First-principles data

## molybdenum mononitride in #156, tungsten at the molybdenum position (W$_\text{Mo}$), 1/18 substitution
MACE-MPA-0 (machine-learned potential) results
substitution energy E$_{sub}$: 0.3 eV

## La$_6$Ru$_2$Zn in #12, aluminum at the zinc position (Al$_\text{Zn}$), 1/4 substitution
PET-OMat-S (machine-learned potential) results
substitution energy E$_{sub}$: 0.0 eV

## Cd$_4$AsSe$_2$I in #121, chlorine at the selenium position (Cl$_\text{Se}$), 1/8 substitution
HSE results
remark: doubtful: it includes the strain energy of another functional's geometry
substitution energy E$_{sub}$: 0.7 eV

## Pt$_2$Ge in #139, aluminum at the germanium position (Al$_\text{Ge}$), 1/8 substitution
MACE-MPA-0 (machine-learned potential) results
substitution energy E$_{sub}$: -1.3 eV

## La$_3$Ir$_8$In in #8, silver at the iridium position (Ag$_\text{Ir}$) (site 2 of 4), 1/24 substitution
GGA-PBEsol results
substitution energy E$_{sub}$: 0.3 eV

## Pd$_3$In$_7$ in #229, platinum at the palladium position (Pt$_\text{Pd}$), 1/12 substitution
HSE results
substitution energy E$_{sub}$: -0.1 eV

## MnFe$_2$Si in #225, magnesium at the silicon position (Mg$_\text{Si}$), 1/8 substitution
PET-OMat-S (machine-learned potential) results
substitution energy E$_{sub}$: 2.4 eV

## ordered Sn$_{0.6}$Ge$_{0.4}$SSe in #1, tellurium at the sulfur position (Te$_\text{S}$) (site 2 of 5), 1/10 substitution
SCAN+rVV10 results
remark: doubtful: it includes the strain energy of another functional's geometry
substitution energy E$_{sub}$: 0.8 eV

## Y5Al3C4 in P4/mbm, Si substituting for C (next to 1 Al), 1 in 16
r²SCAN results
substitution energy E$_{sub}$: 2.0 eV

## YRh2NiSi2 in Imma, Au substituting for Ni, 1 in 6
GGA-PBEsol results
substitution energy E$_{sub}$: 1.3 eV

## BaCaMg in #107, copper at the magnesium position (Cu$_\text{Mg}$), 1/9 substitution
r²SCAN+SOC results
remark: doubtful: it includes the strain energy of another functional's geometry
substitution energy E$_{sub}$: 0.4 eV

## 6H-BaRuO3 in P63/mmc, Mn substituting for Ru (site 2 of 2), 1 in 6
r²SCAN results
remark: doubtful: the cells may be in different spin or electronic states, so their differences needn't come from the stated change
substitution energy E$_{sub}$: -3.8 eV

## alpha-AgGaO2 in R-3m, Ti substituting for Ag, 1 in 7
r²SCAN results
substitution energy E$_{sub}$: -0.9 eV

## PtPd$_9$Ag$_2$ in #123, zinc at the silver position (Zn$_\text{Ag}$), 1/4 substitution
GGA-PBEsol results
substitution energy E$_{sub}$: -1.3 eV

## KYRuH$_6$ in #216, barium at the potassium position (Ba$_\text{K}$), 1/8 substitution
GGA-PBEsol results
substitution energy E$_{sub}$: -0.3 eV

## HfTi$_2$SnS$_8$ in #156, phosphorus at the sulfur position (P$_\text{S}$) (site 6 of 8), 1/24 substitution
rVV10 results
remark: doubtful
substitution energy E$_{sub}$: 2.1 eV

## AgGa$_2$Se$_4$ in #111, manganese at the silver position (Mn$_\text{Ag}$), 1/4 substitution
r²SCAN+rVV10 results
substitution energy E$_{sub}$: -1.9 eV

## Sb$_4$AsTe$_7$ in #164, phosphorus at the arsenic position (P$_\text{As}$), 1/4 substitution
BEEF-vdW results
substitution energy E$_{sub}$: 0.6 eV

## Zn$_2$SnSe$_4$ in #121, antimony at the tin position (Sb$_\text{Sn}$), 1/5 substitution
HSE results
substitution energy E$_{sub}$: 1.5 eV

## γ′-Cu$_3$Al, silver at the copper position (Ag$_\text{Cu}$) (site 2 of 2), 1/24 substitution
GGA-PBEsol results
substitution energy E$_{sub}$: 0.5 eV

## ordered W$_{0.25}$Mo$_{0.75}$Se$_{1.5}$Te$_{0.5}$ in #25, bromine at the tellurium position (Br$_\text{Te}$), 1/4 substitution
DFT-LDA results
remark: doubtful: it includes the strain energy of another functional's geometry
substitution energy E$_{sub}$: 0.1 eV

## Pd$_3$Cu$_3$In$_2$ in #47, lead at the indium position (Pb$_\text{In}$), 1/8 substitution
BEEF-vdW results
substitution energy E$_{sub}$: 1.0 eV

## CoNi3Cu4 in P-4m2, Fe substituting for Co, 1 in 4
GGA-PBEsol results
substitution energy E$_{sub}$: -0.3 eV

## Ba$_2$Cu$_4$GeSb$_3$ in #21, arsenic at the antimony position (As$_\text{Sb}$) (4-fold site), 1/9 substitution
r²SCAN+SOC results
remark: doubtful: it includes the strain energy of another functional's geometry
substitution energy E$_{sub}$: -0.1 eV